1. infinite-layer CuSrO₂ (P4/mmm, tetragonal), under uniaxial strain of +2.4% in the [110] direction: AM05 density of states within about 0.2 eV of the Fermi level 0.184 states/eV per atom, mean Fermi velocity 6.623 10⁵ m/s